Computed values

Formula  Space group  Functional  Average DOS within approximately ±0.2 eV of the Fermi level [states/eV per atom]  Degree of spin polarisation around EF [%]  Maximum atom-resolved spin moment [Bohr magnetons]
YBaCuMnO5  P4mm  PBE  0.228  68.65  3.269